Calculated properties

crystal; symmetry; method; result
Ca2YMg; P4mm; DFT-r2SCAN; "Ca 3d partial density of states at the Fermi level per eV per Ca atom 0.62; Y 4d partial density of states at the Fermi level per eV per Y atom 1.36"
Sn3 Te4 Tl2; C2/m; r2SCAN+rVV10; "Tl 6s partial density of states at the Fermi level per eV per Tl atom 0.003; Tl 6p partial density of states at the Fermi level per eV per Tl atom 0.016; Sn 5s partial density of states at the Fermi level per eV per Sn atom 0.005; Sn 5p partial density of states at the Fermi level per eV per Sn atom 0.019; Te 5s partial density of states at the Fermi level per eV per Te atom 0.002; Te 5p partial density of states at the Fermi level per eV per Te atom 0.011"
Ag2 Au8 Nb1; C2/m; DFT-r2SCAN; "Nb 4d partial density of states at the Fermi level per eV per Nb atom 1.74; Ag 4d partial density of states at the Fermi level per eV per Ag atom 0.032; Au 5d partial density of states at the Fermi level per eV per Au atom 0.084"
Ge13 Nd3 Os4; Pm-3n; DFT-r2SCAN; "Nd 5d partial density of states at the Fermi level per eV per Nd atom 0.35; Os 5d partial density of states at the Fermi level per eV per Os atom 0.63; Ge 4s partial density of states at the Fermi level per eV per Ge atom 0.035; Ge 4p partial density of states at the Fermi level per eV per Ge atom 0.30"